LaPtH [Cmcm], (130) surface; r2SCAN+rVV10; specific surface energy: 1.08 J m-2